DFT results

formula, functional, scattering efficiency of the strongest Raman line [×10⁻⁹ per cm per sr], summed Raman efficiency ΣS_i (all peaks) [×10⁻⁹ per cm per sr]
L12 NbRh₃, DFT (r2SCAN), 0, 0